DFT results

Sr3CaAu4Sb4 (Fmm2) was studied in r2SCAN (remark: doubtful: the cell and its end members may not have kept one structure), where its energy of mixing from SrAuSb and CaAuSb in the P-6m2 structure equals 4.945 meV/atom. Within mBEEF, Zn4S3Se (Pmm2, No. 25) is found to have a calculated band gap of 2.62 eV.